| compound | theory | remark | ΔG of adsorption at 200 °C and a pressure of 10 Pa, harmonic adsorbate model [eV] | ΔG of adsorption at 300 °C and a pressure of 10 Pa, harmonic adsorbate model [eV] | ΔG of adsorption at 400 °C and a pressure of 10 Pa, harmonic adsorbate model [eV] |
|---|---|---|---|---|---|
| NO adsorbed on Rh(100) | optB88-vdW//rev-vdW-DF2 | the same calculation in rev-vdW-DF2 missed its lab check on binding energies | -1.48 | -1.23 | -0.99 |